Li8In3 (space group R-3m); r2SCAN+rVV10; width of the clear window above the lowest plasmon: 0.00 eV; width of the hyperbolic range of photon energy: 0.00 eV; chroma C*: 40; lightness L*: 82; redness a*: 16; yellowness b*: 36
Mg3V2O8 (space group Cmce); HSE06; calculated least direct gap: 4.97 eV; vs expt.: optical gap = 3.85 eV (fundamental absorption boundary, optical absorption)
PtAg3 (2 2 1) (space group Pm-3m); r²SCAN; surface energy: 1.23 J/m2
CaNdYBeO5 (space group Pna21); a fit to the RPA's screening (on r2SCAN's bands); inverse range of the screening: 1.45 Å⁻¹
chalcopyrite CuAlTe2; r²SCAN; mean linear thermal expansion at 300 K in the full quasi-harmonic approximation by r2SCAN: 9.8 10⁻⁶/K; share of the positive part of the expansion at 300 K that modes with a negative Grüneisen parameter cancel, by r2SCAN: 8 %; vs expt.: linear thermal expansion coefficient = 9.13 10⁻⁶/K (chalcopyrite, powder, 298 K, average over directions, (2a+c)/3, X-ray diffraction)
Ti2V2O7 (space group P-1); HSE06, on the structure from r2SCAN, of the electrons alone, at long wavelengths; refractive index: 2.375; birefringence: 0.138
NdFe2Ge2 (space group I4/mmm); r²SCAN; energy of formation: -0.46 eV/atom
Bi3AsTe6 (space group R3m); derived from perturbation theory for the dielectric response (r2SCAN); largest principal refractive index: 5.78; mean Born charge of Bi: 6.00 e
Be3N2 (space group Ia-3); r²SCAN; electronic permittivity by r2SCAN: 4.31
PdSeO4 (space group C2/c); r²SCAN; volume: 15.4 Å³/atom
Ca3Ga2P4 (space group C2/c); HSE06; calculated band gap: 1.67 eV
BeZnSn2As4 (space group I-4), (114) surface; r²SCAN; surface energy: 0.83 J/m2